Simulation summary

NiAs-type cobalt arsenide by LDA => enthalpy of formation -0.33 eV atom⁻¹; vs measured: CoAs (Pnma): formation enthalpy = -40.6 kJ/mol (298.15 K)
KCuSe in P4/nmm by r2SCAN => enthalpy of formation -0.73 eV atom⁻¹
PbHfS3 in Pm-3m by RPA@r2SCAN => enthalpy of formation -1.15 eV atom⁻¹
La2IrRu2Ni in C2/m, No. 12 by MACE-MPA-0 (machine-learned potential) => enthalpy of formation -0.37 eV atom⁻¹
MgPb2ZnSe4 in I-4 by WC (remark: doubtful: it includes the strain energy of another functional's geometry) => enthalpy of formation -0.57 eV atom⁻¹
Pb2Zn2SSe3 in R3m, No. 160 by PBEsol => enthalpy of formation -0.45 eV atom⁻¹
MoAg2 in Immm, No. 71 by LDA (remark: doubtful: it includes the strain energy of another functional's geometry) => enthalpy of formation 0.62 eV atom⁻¹
Sr2ZnH6 in I4/mmm, No. 139 by PBEsol => enthalpy of formation -0.42 eV atom⁻¹
ordered Sr0.5Ca0.5S2 in P4/nbm, No. 125 by r2SCAN => enthalpy of formation -1.61 eV atom⁻¹
HfSnPt2S8 in P2/m, No. 10 by vdW-DF3-opt1 => enthalpy of formation -0.79 eV atom⁻¹
GaNbO4 (gallium niobate) in Pnc2, No. 30 by AM05 => enthalpy of formation -2.35 eV atom⁻¹
NbMoGa6 in P4/mmm, No. 123 by MACE-MPA-0 (machine-learned potential) => enthalpy of formation -0.20 eV atom⁻¹